Calculated properties

crystal, system, method, remark, result
the reaction MoO2(acac)2(g) + Zn(C2H5)2(g) → Mo(s) + Zn(g) + CHCCCH(g) + 2 C2H4(g) + 6 CO(g) + 7 H2(g), acac: acetylacetonate, RPBE//rev-vdW-DF2, "this method missed its lab check, putting depositions too far uphill", "ΔE_elec of reaction 14.87 eV; Gibbs reaction energy at 200 °C, all gases at 1 bar each 2.81 eV; Gibbs reaction energy at 300 °C, all gases at 1 bar each 0.71 eV; Gibbs reaction energy at 400 °C, all gases at 1 bar each -1.39 eV"
gaseous WH2Cl⁻, "quintet, anion of: chlorodihydridotungsten", ωB97X-D3(BJ), -, centre-to-ligand W–H distance 1.769 angstrom; W–Cl interatomic distance 2.418 angstrom; bond angle ∠(Cl–W–H) 136 °; H–W–H valence angle 88 °